Computed values

formula  system  method  remark  E_t − E_v (-3/-4), 4H-SiC [eV]  -3/-4 defect level measured down from the conduction-band bottom of 4H-SiC [eV]  Fermi level above the amorphous SiO2 VBM at which charge states -3 and -4 have equal formation energy [eV]  (-3/-4) charge transition level below the CBM of amorphous SiO2 [eV]
Si vacancy near the 4H-SiC/nitrided SiO2 interface, polar faces  3.2 Å into the 4H-SiC from interface 1, the Si face, (0001), of 4H-SiC against nitrided SiO2, at a site bonded to 4 C  DFT-HSE06  one site in one model; one charge is only metastable; this method missed its lab check  3.24  -0.11  5.76  1.71